An In atom (in C2H6In; bonded to 2 C, and to 2 O of the surface) of the adsorbed product of the step O-H* + InMe3 → O-InMe2* + CH4 on non-crystalline Al₂O₃ carrying 7.2 OH per nm² of surface (adsorbed at a surface density of 0.90 × 10¹⁴ per cm²) was studied in r2SCAN+rVV10 (remark: one small patch, and a learned potential made the glass; the surface is metastable, as it has a lower form; the product may have lower forms), where its distance from In to its nearest bonded C neighbour equals 2.14 angstrom, its longest In–C bond length equals 2.15 angstrom, its minimum In–O bond distance to the substrate equals 2.18 angstrom, its d_max(In–O_surf) equals 2.23 angstrom and its height above the topmost non-hydrogen atom of the adsorbate-free surface equals -0.1 angstrom.